Calculated properties

We ran r²SCAN on tetragonal O25 P1 Ta9 (space group I-4, No. 82) and found that its bulk modulus B0 is 198 GPa.
When monoclinic Co1 O7 P2 Zn1 (space group P2_1/c, No. 14) is calculated with r2SCAN+U, the bulk modulus B0 is 130 GPa.
When orthorhombic Ga1 La2 Si2 (space group Immm, No. 71) is calculated with r²SCAN, the bulk modulus B0 is 66 GPa.
We ran r²SCAN on hexagonal Cu4 Ge2 Y3 (space group P-62m, No. 189) and found that its bulk modulus B0 is 95 GPa.
We ran r²SCAN on tetragonal Cu4 Ni1 Sc5 (space group P4/mmm, No. 123) and found that its bulk modulus B0 is 100 GPa.
We ran r²SCAN on spinel CdIn2O4 (space group Fd-3m, No. 227) and found that its bulk modulus B0 is 147 GPa.
We ran r2SCAN+U on Pb3FeF9·H2O (space group P-1) and found that its bulk modulus B0 is 52 GPa.
When orthorhombic Cu1 Hf1 Pt1 Rh1 (space group Pmmm, No. 47) is calculated with r²SCAN, the bulk modulus B0 is 214 GPa.